DFT results

With rev-vdW-DF2, we obtain for the saddle point for C diffusing into stepped Ru(10-15) (C coverage 1.0 atoms/nm², between the most stable surface site and the most stable subsurface site up to 2.15 Å deep) a height of C above the clean surface's top atoms of -0.37 Å, a distance from C to the nearest Ru of 1.84 Å and a Bader charge of C of -0.58 e.

Calculations on adsorbed C on the stepped (211) face of Rh (C coverage 1.4 atoms/nm², lowest-energy site) with rev-vdW-DF2 yield a height of C above the clean surface's top atoms of -0.49 Å, a distance from C to the nearest Rh of 1.96 Å and a Bader charge of C of -0.48 e.